Calculated properties

compound	case	method	remark	log₁₀ of the reaction probability per gas-surface collision at 300 °C, without blocking by the layer
reaction HI* → H* + I* on Rh(111) precovered with 1.9 (EtCp) per nm²	in-plane cell area 1.57 nm²	harmonic transition-state theory on r2SCAN+rVV10//rev-vdW-DF2	the same calculation in rev-vdW-DF2 missed its lab check on clean surfaces' barriers; any barrier to entering the layer is left out; the saddle is mainly another motion than the bond's breaking; the slab's lower magnetic state isn't used	0.0
reaction Mo(CH2CHCH2)Cp(CO)2* → Mo(cyclo[CCHCHCHCH])(CH2CHCH2)(CO)2* + H* on Mo(110) precovered with 9.1 CO per nm²	in-plane cell area 1.75 nm²	harmonic transition-state theory on r2SCAN+rVV10//rev-vdW-DF2	the same calculation in rev-vdW-DF2 missed its lab check on clean surfaces' barriers; the barrier may be far too high, as the path may not begin at the reactant's lowest pose; any barrier to entering the layer is left out; may be too fast, as any rise to the separated fragments isn't counted	0.0
the reaction Ru(acac)3* → Ru(acac)2* + acac* on Ru(10-15) precovered with 5.9 CO per nm²	1.69 nm² cell, acac: acetylacetonate	harmonic transition-state theory on RPBE//rev-vdW-DF2	any barrier to entering the layer is left out; may be too fast, as any rise to the separated fragments isn't counted	-33.7
dissociation of adsorbed Ir(CH2CHCH2)3 into adsorbed Ir(CH2CHCH2)2(CH2CCH2) and H on CO-precovered Ir(211) (7.7 CO per nm²)	in-plane cell area 1.82 nm²	harmonic transition-state theory on rev-vdW-DF2	this method missed its lab check on clean surfaces' barriers; any barrier to entering the layer is left out; may be too fast, as any rise to the separated fragments isn't counted	0.0